{"compound": "InHSe", "space_group": "P-1", "method": "rVV10", "minimum optical phonon frequency ω_min at the Γ point (imaginary modes negative) [cm⁻¹]": 36.80}
{"compound": "trigonal Cu-Al compound Cu2Al3", "space_group": "P-3m1, no. 164", "system": "ε_[11-20] = +2%, uniaxial", "method": "HSE06", "minimum optical phonon frequency ω_min at the Γ point (imaginary modes negative) [cm⁻¹]": 110.2}